Simulation summary

WC predicts that AlNi12GeSi2 (I4/mmm) (remark: doubtful: it includes the strain energy of another functional's geometry) has a mixing energy relative to Ni6GeSi and Ni6AlSi in the P4/mmm structure of 0.037 meV atom⁻¹.